HSE06, as a correction to r2SCAN predicts that the (001) surface of Hf3GeO8 in I-42m has an electron affinity by HSE06 of 2.45 eV and an ionisation energy by HSE06 of 8.83 eV. r2SCAN meta-GGA predicts that the (001) surface of BaSnO2 in C2/c has a surface energy of 0.21 J/m2. r2SCAN meta-GGA predicts that the (001) surface of Ga2O3 in Pbcn has a surface energy of 1.45 J/m2. r2SCAN meta-GGA gives the (20-1) surface of BiCu8Mg4Ge4Te15 in Cm a surface energy of 0.39 J/m2. r2SCAN meta-GGA gives FePt5 in Cmmm a density of 19.16 g/cm³, an energy above competing phases of -3 meV/atom, a cohesive energy of 5.73 eV/atom and a states at Fermi level of 0.71 per eV per atom. r2SCAN meta-GGA gives the (001) facet of tantalum monoarsenide in I41md, no. 109 (slab: large) an adsorption energy of O by r2SCAN of -2.66 eV. r2SCAN meta-GGA gives hafnium germanate in I41/a, no. 88 an energy of formation of -2.84 eV/atom. r2SCAN, against HSE06's band edges predicts that the Na interstitial in YGG in Ia-3d, no. 230 has a defect's donor level, below the conduction-band bottom of 0.82 eV and a defect's deepest level, from the nearer band edge of 0.82 eV.